Formula	Space group	System	Method	Remark	Result	expt.
HfZrSi	No. 46	-	DFT-HSE06	-	volume per atom 19.0 Å^3/atom	-
B2PAs	No. 122	uniaxial strain ε = -3% along [110]	DFT-r2SCAN	-	lowest optical-branch frequency at the BZ center (negative for an imaginary mode) 224.0 cm-1	-
Ca2CdIBr5	Cm	+2.4% uniaxial strain along [010]	r2SCAN+D3(BJ)	without LO-TO splitting	highest Γ-point phonon frequency 233 cm-1	-
TiAuAl2	P4/mmm	-	MS-PBEl	-	average DOS within approximately ±0.2 eV of the Fermi level 0.444 states/eV per atom; mean magnitude of the group velocity on the Fermi surface 5.251 10⁵ m/s	-
chalcopyrite-type CuPN2	-	uniaxial strain ε = +1.6% along [001]	PET-OMat-S (machine-learned potential)	-	volume per atom 9.8 Å^3/atom	-
B4 MgSe	-	+2.4% (10-10) biaxial strain	DFT-r2SCAN	-	unit-cell parameter c 6.969 Å; crystallographic density Dx 3.198 g/cm³; mean NN distance 2.578 Å; d_min(Se–first shell) 2.578 Å; maximum distance from Se to its first-shell neighbors 2.608 Å; out-of-plane strain normal to (10-10) -2.359 %	unstrained MgSe (cubic): density 4.2 g/cm³; unstrained MgSe (hexagonal, P63mc): a = 4.145, c = 6.723 Å
PbSe2	No. 140	uniaxial strain ε = +1.5% along [100]	sX-LDA	-	volume per atom 26.0 Å^3/atom	-
zinc-blende AlAs	F-43m	+2.4% shear strain between [001] and [110]	DFT-HSE06	-	calculated Eg (direct) 2.765 eV	unstrained AlAs (zincblende, F-43m): smallest direct gap 3.1 eV (low temperature)